DFT results

Task: estimate the r2SCAN+rVV10 result for CuTlFr₂Br₆ in Fm3̄m, cubic.
Answer: color coordinate L* 26, a* coordinate in CIELAB color space 29, CIELAB yellow-blue coordinate b* -9 and CIELAB chroma C* 30

Q: What does DFT (r2SCAN) give for Zr₅Hf₂Sc in I4/mmm, tetragonal?
A: The color coordinate L* is 79, the a* coordinate in CIELAB color space is 2, the CIELAB yellow-blue coordinate b* is 6 and the CIELAB chroma C* is 6.

Task: estimate the DFT (r2SCAN) result for Ga₂In₂AgMg₅ in P4/mbm, tetragonal.
Answer: color coordinate L* 92, a* coordinate in CIELAB color space -1, CIELAB yellow-blue coordinate b* 4 and CIELAB chroma C* 4

Task: estimate the DFT (r2SCAN) result for SrNiZn2Ga in Imm2.
Answer: color coordinate L* 81, a* coordinate in CIELAB color space 0.00, CIELAB yellow-blue coordinate b* 6 and CIELAB chroma C* 6

Q: What does DFT (r2SCAN) give for SnZn₂Ag₈ in C2/m, monoclinic?
A: The color coordinate L* is 87, the a* coordinate in CIELAB color space is -1, the CIELAB yellow-blue coordinate b* is 0.00 and the CIELAB chroma C* is 1.

Task: estimate the DFT (r2SCAN) result for Co₃SrB₂ in P6/mmm, hexagonal.
Answer: color coordinate L* 73, a* coordinate in CIELAB color space -1, CIELAB yellow-blue coordinate b* 2 and CIELAB chroma C* 2

Q: What does r2SCAN+rVV10 give for PtRh₃Ba₈ in R3̄m, rhombohedral?
A: The color coordinate L* is 71, the a* coordinate in CIELAB color space is -2, the CIELAB yellow-blue coordinate b* is 2 and the CIELAB chroma C* is 3.

Q: What does DFT (r2SCAN) give for SnAg₂ in I4/mmm, tetragonal?
A: The color coordinate L* is 83, the a* coordinate in CIELAB color space is -1, the CIELAB yellow-blue coordinate b* is -3 and the CIELAB chroma C* is 3.